Calculations on In₂O₃ (Ia-3) doped with molybdenum to 9.5×10²⁰ cm⁻³ (3.12% of the indium sites) (periodic array of neutral dopants, site beside 6 O, at the undoped r2SCAN lattice, second-lowest competing form, site symmetry -3) with r2SCAN (remark: not checked against measurements) yield an energy relative to the preferred form with site symmetry -3 of 1.25 eV, an average bond length around Mo of 2.039 Å and a magnitude of the Mo off-centring from the lattice site of 0.00 Å. Calculations on N2O adsorbed on Ir(111) precovered with 1.9 (Cp) per nm² (1.61 nm² cell) with r2SCAN+rVV10//rev-vdW-DF2 (remark: the same calculation in rev-vdW-DF2 missed its lab check on clean surfaces; the layer rearranges into a lower form than its reference; the clean surface's cell may differ in width) yield a shift in adsorption energy vs. the clean surface (positive if weaker) of -0.29 eV. Calculations on a single Au adatom on bare InAs(110) with transition-state theory on HSE06//r2SCAN+rVV10 with r2SCAN+rVV10's prefactor (remark: the same calculation in r2SCAN+rVV10 missed its lab check on barriers; the adatom is metastable, as it's lower once it enters or rearranges the surface; the program warned about an electronic state; only a scale, as the barrier is under 3 kT) yield a jump rate per path along the easiest diffusion direction at 400 °C of 1.1e+11 s⁻¹. With r2SCAN+rVV10, we obtain for the band of the torsion of OH bonded to Si (mixed with the torsion of OH bonded to B; one mode per cell) at the reacting site before the step B-O-H* + HfCl4 → B-O-HfCl3* + HCl (earlier: BCl3 binds at O-H and loses Cl as HCl, then H2O replaces the grafted group's Cl with OH, releasing HCl (twice)) on α-cristobalite SiO₂(101) surface with 4.9 single silanol groups per nm² (1.6 nm² cell) (remark: not checked against measurements) an infrared intensity I⊥ (per cell, field perpendicular to the surface plane) of 0.0 km/mol. Calculations on a complex of an indium dopant on a hafnium site and a nitrogen dopant on an oxygen site in monoclinic HfO₂ (charge -1, spin 1/2, on the O site with 3 Hf at a mean 2.08 Å, about C1 symmetry, nucleus: Hf with 6 O at 2.04 to 2.25 Å and 1 N at 2.16 Å, 2.16 Å from the atom with the most spin) with r2SCAN on HSE06 geometries (remark: this charge is never the stable one) yield a local spin population from Voronoi analysis of -0.007 electrons. Calculations on the reaction Si-H + NH3 → Si-NH2 + H2 of one molecule with one Si-H bond in Si-rich hydrogenated amorphous silicon nitride (a-SiN:H, 13 at.% H, Si₅₂N₅₆H₁₆ supercell) (at one 1.48 Å bond picked for a low transition state, with the attacked Si bonded to 1 H and 3 N, and the leaving H to 1 Si) with r2SCAN+rVV10 (remark: barely checked against measurements; the glass is a bond-switching model; other bonds change too; probably about 0.2 eV too low, to judge by coupled cluster on molecules; a higher saddle may lie on the way) yield a barrier height ΔE‡ relative to the infinitely separated molecule and glass of 0.77 eV. With PBEsol, we obtain for a lone Zr ad-atom directly on InP(110), with no layer in between (remark: the same calculation in r2SCAN+rVV10 missed its lab check on barriers; the adatom is metastable, as it's lower once it enters or rearranges the surface; it may sink or react before it hops; it lies within the top layers, so is no ordinary adatom) an adatom migration barrier for hopping in the most favorable direction of 1.793 eV. Calculations on a Cl atom (in Cl3Ta; bonded to Ta, and to 3 Ta of the surface; one of 2 alike) of reacted TaCl5 (split into Cl3Ta (on Ta) and 2 × Cl (on Ta)) on Ta(110) (clean surface) (coverage 0.81 per nm²) with RPBE ΔSCF on r2SCAN+rVV10 geometries (remark: its lab check passed, but had no case like this; other products may be lower) yield an EB(Cl 2p3/2) (EF = 0, calibrated to one experimental line) of 200.22 eV. Calculations on an N vacancy with added F near the interface of Al2SiO5 on GaN(0001) (1.5 Å into the GaN from interface 1, the Ga face, (0001), of GaN against Al2SiO5) with HSE06 (remark: one site in one model; the defect moves or rebonds away from this site; includes a wider rearrangement of the stack; not checked against measurements) yield a binding energy Eb referenced to an isolated F atom, positive for a bound state, with the defect charge unchanged at +2 of 4.08 eV, an Eb vs. free F atom (EF = EV of GaN, positive when bound) of 1.40 eV and a fluorine binding energy referenced to the isolated atom (Fermi energy at the center of the GaN bandgap, positive if favorable) of 3.00 eV. With r2SCAN+rVV10, we obtain for a single S adatom on clean tetragonal W₂N(001) (β-Mo₂N structure) (remark: not checked against measurements; the slab's magnetism may be an artefact; the surface is metastable, as it has a lower form) an energy of adsorption from the free atom (negative for stable adsorption) of -6.223 eV. Calculations on the reaction CH3N(CH3)CH2C(CH3)O* → CH3N(CH3)CH2C(CH2)O* + H* on Ni/Si-terminated NiSi(010) (axes b < a < c) with harmonic transition-state theory on r2SCAN+rVV10//rev-vdW-DF2 (remark: the same calculation in rev-vdW-DF2 missed its lab check on barriers) yield a log10(k1/s⁻¹), forward step, T = 200 °C of -0.2, a log10(k1/s⁻¹), forward step, T = 300 °C of 2.1, a log10(k1/s⁻¹), forward step, T = 400 °C of 3.7, a log10 of the site-normalized backward rate constant in s⁻¹ at unit coverages, 300 °C of 5.1 and a common logarithm of the reaction probability per molecule striking the surface from the gas at 300 °C of 0.0. With PBEsol, we obtain for a single Sb atom adsorbed at an A-type, square-microfaceted step of Rh(111) (remark: the same calculation in r2SCAN+rVV10 missed its lab check on barriers) an upper-terrace diffusion barrier (hopping) of 0.214 eV, an Ed for hopping along the lower side of the step edge of 0.564 eV, an activation energy for hopping down over the step edge, starting at the upper edge of 0.579 eV, a Schwoebel barrier for hopping over the step edge (descent saddle less terrace saddle) of 0.456 eV, an Eex for descent of the step (from the upper edge) of 0.676 eV and an excess energy of the exchange-descent transition state over the terrace-diffusion transition state of 0.553 eV. With HSE06-D3(BJ)//r2SCAN+rVV10, we obtain for the ligand transfer F* + AlCl(CH3)2 → Cl* + AlF(CH3)2, which hands Cl to a top Al atom (originally bonded to 5 F) on α-AlF3(11-20) (1.39 nm² cell) (remark: not checked against measurements) an adsorption energy before reaction (negative if bound) of -1.92 eV, an energy of reaction between the separated reactants and the separated products of 0.04 eV, a ΔE_rxn (separated reactants → adsorbed products, before desorption) of -1.96 eV and a ΔE_des of the gaseous product of 2.00 eV. Calculations on an O vacancy near the interface of a-Al₂O₃ on ML WSe₂ (3.2 Å into the amorphous Al2O3 from interface 1, total charge +1, reaction: H in the O vacancy → the vacancy + H on a nearby anion) with r2SCAN+rVV10 (remark: one path at one site in one model; an end point may not be fully relaxed; may include a change elsewhere in the stack; not checked against measurements) yield an energy change of the reaction (products minus reactants) of 2.34 eV. With r2SCAN, we obtain for a Ga atom (with a share of the trapped electrons; neighbours O at 1.88, 1.88 and 2.07 Å; nearest metal In at 2.72 Å; 1.45 Å from the defect) at an O vacancy (charge 0; the missing O was bonded to 2 In and 1 Ga; nearest metals Ga at 1.5 Å, In at 2.4 Å, In at 2.5 Å, Zn at 2.9 Å and Ga at 2.9 Å) in amorphous 2:3:1 indium-gallium-zinc oxide (remark: such values missed their lab check; a learned potential made the glass) a C_Q (e²qQ/h) of ⁷¹Ga of 22.6 MHz and an electric-field-gradient (EFG) asymmetry η of 0.11. With HSE06 on r2SCAN+rVV10 geometries, we obtain for sphalerite-structure ZnO:(Li,Y) with 8.33 at.% Li and 8.33 at.% Y relative to all cations (stress-free, one quasi-random Zn40Li4Y4O48 cell) (remark: this method missed its lab check) a calculated VBM–CBM gap (counting any defect levels) of 2.67 eV. Calculations on Sr-substituted Pbca HfO₂ (antipolar orthorhombic), Sr/(all cations) = 6.25%, compensating O vacancy site fraction = 3.12% (clamped to the polar phase's (111) plane at +2% biaxial strain, in its own lowest orientation, one quasi-random Hf30Sr2O62 cell) with r2SCAN+rVV10 (remark: not checked against measurements; the polar phase is strongly distorted) yield a film energy relative to the polar orthorhombic phase (Pca2_1) film of -11.9 meV per formula unit. With r2SCAN+rVV10, we obtain for Ce in place of Zr at the 180° domain wall on (010) in polar orthorhombic (Pca21) ZrO2 (with the tetragonal pattern reversed and the polar layers in register, which is locally Pbca, charge 0, defect at (0, 0, 0) of the non-polar parent's cell, one defect per 54 Å² of wall) a shortest bond length of Ce at its most favourable position at the domain wall of 2.14 Å, a Bader partial charge of the cerium atom at its most favorable site at the domain wall of 2.41 e, a shortest Ce bond length in the preferred domain of 2.13 Å and a Ce Bader charge in the more stable domain of 2.41 e. Calculations on the etch step (*F)(*O)2(*OH)GaF2 → the surface without it + GaF3(g) (GaF3 leaving; once the site has reacted with 3 HF) on bare (010) surface of β-Ga₂O₃ (1.37 nm² cell) with r2SCAN+rVV10 (remark: it's only for a move to another site; the saddle may be that of another motion; the surface is metastable, as it has a lower form) yield a change in surface-normal dipole per cell at the TS vs. the pre-reaction surface (outward positive) of 0.26 e Å. With r2SCAN with HSE06 band edges, we obtain for a boron dopant on a selenium site in ordered Mg₀.₁₂₅Zn₀.₈₇₅Se (space group F-43m) (an ordered alloy, on the 16e site with 4 Zn neighbours at a mean 2.47 Å) a 0–0 transition energy for electron capture starting from charge state 0 of 1.36 eV, a reorganization energy for electron capture by the q = 0 defect of 1.12 eV, an average phonon energy ⟨ħω⟩ for electron trapping at a defect of charge 0 of 14 meV, a lower bound on the Huang–Rhys factor S for electron capture in charge state 0 of 79.0 and a configuration-coordinate crossing-point barrier for electron capture by the 0 charge state of 0.01 eV. With HSE06 (relaxed in HSE06), we obtain for an interstitial N₂ molecule in amorphous In-Ga-Zn oxide (In:Ga:Zn = 3:2:1) (at a site beside a void where it rests at charge 0 as an N2 molecule, with N bonded to no metal, and N bonded to no metal, Fermi level at the conduction band minimum, against N2 gas) (remark: a learned potential made the glass; not checked against measurements; without dispersion; one site in one model; includes a lasting rearrangement of the glass) an energy of formation for charge state 0 of 1.61 eV. Calculations on interstitial C close to the interfaces between SiO₂ and both polar basal faces of 4H-SiC (model 3) (4.8 Å into the amorphous SiO2 from interface 1, the Si face, (0001), of 4H-SiC against SiO2, bonded to 1 O + 1 Si at charge +2, bonded to 1 O + 2 Si at charge -2) with r2SCAN (remark: one site in one model; a metastable level in HSE06; includes a wider rearrangement of the stack; the defect moves or rebonds away from this site; its depth differs with its charge; the same calculation in HSE06 missed its lab check) yield a defect level (+2/+1) above EV of 4H-SiC of 0.44 eV. Calculations on the 180° domain wall on (010) in polar orthorhombic (Pca21) Hf0.821Ti0.179O2 (with the tetragonal pattern reversed and the polar layers in register, which is locally Pbca, one random arrangement of 168 sites) with HSE06 on r2SCAN+rVV10 geometries (remark: not checked against measurements) yield a domain wall energy of 12 mJ/m². With r2SCAN, we obtain for AlTi (space group P4/mmm) (L10 structure, in uniaxial strain normal to (001), lateral lattice held) (remark: run without spin, though a magnetic state lies lower at the highest stress; past the first instability in r2SCAN) a volume change at 24% tensile strain of 24.0 %, a volume change at 27% tensile strain of 27.0 %, a volume change at 30% tensile strain of 30.0 %, a volume change at 33% tensile strain of 33.0 %, a volume change at 36% tensile strain of 36.0 % and a volume change at 39% tensile strain of 39.0 %.